DFT results

Crystal & Space group & Method & Result & measured \\
\hline
ScTaAl4 intermetallic & F-43m, no. 216 & r2SCAN & E_coh with spin-orbit coupling 4.71 eV/atom & - \\
C17H16Br2N2 & P21, no. 4 & r2SCAN+rVV10 & average QTAIM atomic volume of C 9.7 Å3; average QTAIM atomic volume of H 6.5 Å3; average QTAIM atomic volume of N 10.8 Å3; average QTAIM atomic volume of Br 35.7 Å3 & - \\
chromium rhodium oxide CrRh2O6 & P-31m, no. 162 & r2SCAN & mean Bader charge on chromium atoms 2.04 e; mean Bader charge on rhodium atoms 1.66 e; mean Bader charge on oxygen atoms -0.89 e & - \\
C11H10AuCl4N & P-1 & r2SCAN+rVV10 & N 2p electron count per atom (filled states) 3.4; occupied N 2p band centre relative to the VBM -7.26 eV; H 1s electron count per atom (filled states) 0.7; occupied H 1s band centre relative to the VBM -6.00 eV; Au 5d electron count per atom (filled states) 9.0; occupied Au 5d band centre relative to the VBM -4.20 eV & - \\
Pt2AlSn intermetallic & P21/m, no. 11 & r2SCAN & interband ε_2 at 0.5 eV 46; interband ε_2 at 0.75 eV 38; interband ε_2 at 1 eV 23; interband ε_2 at 1.25 eV 19; interband ε_2 at 1.5 eV 17; interband ε_2 at 2 eV 12 & - \\
Y2BaK7B15O30 & R32, no. 155 & r2SCAN+SOC & valence-band spin splitting Δ_v 0.00 meV; conduction-band spin splitting Δ_c 0.00 meV & - \\
lithium yttrium uranium telluride Li4Y3UTe8 & R-3m, no. 166 & r2SCAN+rVV10 & E_f -1.42 eV/atom & - \\
tin selenide SnSe5 & C2/m, no. 12 & r2SCAN+rVV10 & compression modulus 33 GPa & - \\
Au3In2Si & Cmcm & r2SCAN & Si 3p electron count per atom (filled states) 2.9; centroid of the occupied Si 3p PDOS (E_F = 0) -3.94 eV & - \\
Ti5Pd4Pt intermetallic & P4/mmm, no. 123 & r2SCAN & net magnetization 0.00 μB/atom & - \\
Cd3Al2Si3O12 & Ia-3d & r2SCAN & V_zz at the Cd nucleus -8.03 ×10²¹ V/m²; Cd quadrupolar asymmetry parameter η_Q 0.09; V_zz at the Al nucleus 0.99 ×10²¹ V/m²; Al quadrupolar asymmetry parameter η_Q 0.00; Al quadrupolar coupling magnitude 3.51 MHz; highest nuclear quadrupole resonance frequency of aluminum 1.05 MHz & - \\
V2MoAl & P4/mmm & r2SCAN & optical dielectric constant (real part, 633 nm) -0.90; imaginary part of the dielectric function at 633 nm 38 & - \\
indium tin telluride In4SnTe7 & Pmn21, no. 31 & r2SCAN+rVV10 & bulk-to-shear modulus ratio 1.99; longitudinal sound velocity v_L 2.36 km s⁻¹; transverse acoustic velocity 1.29 km s⁻¹; average elastic wave velocity v_m 1.44 km s⁻¹; Debye temperature T_D 128 K; minimum lattice contribution to the thermal conductivity 0.24 W/mK & - \\
NiEuIO6 & P312, no. 149 & r2SCAN & Eu-projected spin moment magnitude from a calculation with spin-orbit coupling 6.09 μ_B; Ni-projected spin moment magnitude from a calculation with spin-orbit coupling 1.51 μ_B; net spin moment with SOC 7.97 μB per formula unit & - \\
HgTaI6 & C2/m & r2SCAN+rVV10 & minimum Ta–I interatomic distance 2.73 Å; minimum Hg–I interatomic distance 2.97 Å & - \\
La3CaO4Se3 & Amm2, no. 38 & r2SCAN & plasma frequency ω_p 3.06 eV; rms band velocity at the Fermi level 7.02 ×10⁵ m/s; ρ_0λ product 41.1 ×10⁻¹⁶ Ω m²; ω_p,min 0.19 eV; maximum Drude plasma frequency 5.15 eV; resistivity–mean free path product along the best axis 15.8 ×10⁻¹⁶ Ω m² & - \\
Al2CaSiO6 & Cc, no. 9 & r2SCAN shifted to the HSE06 gap & RI (long-wavelength limit) 1.69; high-frequency dielectric constant 2.87; RI at 589 nm 1.71; static electronic birefringence 0.024; birefringence value (Δn) at λ = 589 nm 0.026; ν_d 72 & Al2CaSiO6 (clinopyroxene, C2/c): refractive index = 1.71 (at 589 nm, least principal value) \\
NdOCl & P4/nmm & r2SCAN & electron effective mass 0.52 mₑ & - \\
AuY8Sb3Te4 & R-3m, no. 166 & r2SCAN+rVV10 & net spin moment with SOC 0.88 μB per formula unit & - \\
zirconium zinc nitride Zr2ZnN & P63/mmc, no. 194 & r2SCAN & average QTAIM atomic volume of Zr 14.6 Å3; average QTAIM atomic volume of Zn 23.6 Å3; average QTAIM atomic volume of N 12.4 Å3 & - \\
Al2CaGe2O8 & P-3, no. 147 & r2SCAN & m_e* (∥ ab) 0.44 mₑ; electron effective mass along c 0.49 mₑ & - \\
terbium rhodium silicide Tb2RhSi3 & P63/mmc, no. 194 & r2SCAN & plasma frequency ω_p 2.72 eV; rms band velocity at the Fermi level 4.72 ×10⁵ m/s; ρ_0λ product 34.1 ×10⁻¹⁶ Ω m²; ω_p,min 2.63 eV; maximum Drude plasma frequency 2.77 eV; resistivity–mean free path product along the best axis 32.0 ×10⁻¹⁶ Ω m² & - \\
AgHf2P3O12 & R-3c, no. 167 & r2SCAN & m_e* (∥ ab) 0.82 mₑ; electron effective mass along c 0.74 mₑ & - \\
CoTi4Te4 & Ibam & r2SCAN+rVV10 & mean atomic volume 25.2 Å³ per atom & - \\